Simulation summary

crystal, system, theory, remark, quadrupole coupling C_Q of ¹⁷O [MHz]
a-InGaZnO4 (cooling rate 270 K/ps), "O atom (bonded to 2 In and 1 Ga; 3.22 Å from the defect) at an O vacancy (charge 0; the missing O was bonded to 2 In and 1 Ga; nearest metals Ga at 1.6 Å, In at 1.7 Å, In at 2.5 Å, In at 3.5 Å and In at 3.5 Å)", HSE06 on r2SCAN geometries, "such values missed their lab check; a learned potential made the glass; the sign means little, as η is near 1", 6.55